Computed values

[BEEF-vdW on rescaled rev-vdW-DF2 geometries] Si/Ti-terminated C54-TiSi2(131) slab with F in a subsurface interstitial position, axes a < b < c, 1.4 F atoms/nm², most stable site 2.15 to 4.3 Å deep (remark: the same calculation in rev-vdW-DF2 missed its lab check on pure metals; metastable, as a structure with a displaced host atom lies lower): fluorine incorporation energy for μ_F = E(HF) − ½ E(H2) (gas-phase references, negative if exothermic) = 2.17 eV, energy relative to the F adatom = 4.20 eV
[rev-vdW-DF2] P incorporated interstitially just under the mixed Al–Ru termination of RuAl(110), 1.3 P atoms/nm², most stable site 2.15 to 4.3 Å deep (remark: this method missed its lab check on pure metals; a host atom moved far off its site; metastable, as a structure with a displaced host atom lies lower): energy change on absorbing one phosphorus atom from PH3 gas, leaving 3/2 H2 in the gas phase (negative if energy is released) = 1.44 eV, energy relative to the P adatom = 3.57 eV